First-principles data

Q: What does revPBE give for cubic Cs2NaSbCl6?
A: The theoretical lowest direct bandgap is 3.298 eV.

Task: estimate the PBEsol+D3 result for ordered In0.4Al0.6As0.8Sb0.2 (space group R3m).
Answer: theoretical lowest direct bandgap 0.449 eV

Q: What does HSE06@PBE give for YAlO3 (space group R32) (-2% axial strain in the [0001] direction)?
A: The theoretical lowest direct bandgap is 5.951 eV.

Task: estimate the PBEsol0 result for Pb3HfTi2O9 (space group P4/mmm).
Answer: theoretical lowest direct bandgap 3.626 eV

Task: estimate the mBJ result for ZnGa6SiN8 (space group P-42m) ([110], [001] shear strain component = +3.6%).
Answer: theoretical lowest direct bandgap 2.654 eV

Q: What does DFT (PBE) give for GeZrO4 (space group R-3m)?
A: The theoretical lowest direct bandgap is 2.095 eV.

Q: What does GW (G0W0@PBE) give for cubic CsPbBr3 (space group Pm-3m)?
A: The theoretical lowest direct bandgap is 2.682 eV.

Q: What does GW (G0W0@LDA) give for NaCl-type BaS?
A: The theoretical lowest direct bandgap is 3.804 eV.
In the lab, BaS (Fm-3m) shows a smallest direct gap of 3.94 eV (NaCl type, single crystal, 2 K, direct gap at X point).

Q: What does non-SCC DFTB+LJ (tight binding) give for a sheet of MoS2 (+1.2% biaxial strain in its plane)?
A: The theoretical lowest direct bandgap is 1.481 eV.

Task: estimate the HSE06 hybrid DFT result for GaBAs2 (space group P-4m2).
Answer: theoretical lowest direct bandgap 1.360 eV

Task: estimate the DFT (PBEsol) result for a freestanding sheet of TiSn3S8 (lattice parameters set to ZrSn3S8 values).
Answer: theoretical lowest direct bandgap 0.948 eV

Q: What does PW91 give for AlN ((0001) in-plane biaxial strain of -1.6%)?
A: The theoretical lowest direct bandgap is 4.695 eV.
In the lab, unstrained AlN (2H, P63mc) shows a band gap of 6.2 eV (direct).